First-principles data

* Na2CaNpF8 [I-4m2, tetragonal]: r²SCAN energy above hull (E_hull) 0.0 meV per atom, E_coh 5.08 eV per atom, density ρ 4.89 g/cm^3, formation energy with SOC -3.772 eV per atom